With optB86b-vdW, we obtain for GePt₂SiTa₂ (#6) (remark: doubtful: it includes the strain energy of another functional's geometry) a mixing energy relative to TaPtGe and TaPtSi in the P21/m structure of 8.503 meV atom⁻¹.